Simulation summary

Crystal, Space group, Case, Theory, Computed band gap Eg [eV], experiment
HfSiO4, I41/amd, +3.38% shear strain between [100] and [001], PW91, 5.25, unstrained HfSiO4 (amorphous): band gap = 6.0 eV
tetragonal KLaMn2O6, P4/mmm, in the ferromagnetic phase, DFT (PBEsol), 0.00, -